low-density a-InGaZnO₄ model with ρ = 5.24 g·cm⁻³, O atom (bonded to 1 In, 1 Ga and 2 Zn at 1.89 to 2.21 Å), defect-free, quenched sample 1
functional: r2SCAN with semicore states
remark: such values missed their lab check; a learned potential made the glass; the sign means little, as η is near 1
quadrupole coupling C_Q of ¹⁷O: 1.75 MHz